First-principles data

monoclinic C$_{10}$H$_9$BrClNO$_2$ (P2$_1$, monoclinic) by r2SCAN+rVV10 => minimum H–N interatomic distance 1.03 Å, minimum C–H interatomic distance 1.08 Å, minimum C–O interatomic distance 1.22 Å, minimum C–C interatomic distance 1.39 Å, minimum C–Cl interatomic distance 1.82 Å, minimum C–Br interatomic distance 1.90 Å
monoclinic gallium phosphate (P2$_1$, monoclinic) by r²SCAN => average Bader charge of Ga 2.09 e, average Bader charge of P 3.92 e, average Bader charge of O -1.50 e
RbNdBeF6 (P21/m) by r²SCAN => effective mass of holes in the b direction 8.5 m0, m$_h$* (12° from c) 15 m0, hole effective mass at 12° from the a* axis 40 m0
monoclinic TmCuW$_2$O$_8$ (P2/c, monoclinic) by r2SCAN shifted to the HSE06 gap => index of refraction along b at a wavelength of 589 nm 2.51, refractive index for 589 nm light polarised at an angle of 35° to the a-axis 2.79, refractive index at 589 nm at 11° to the c axis 3.07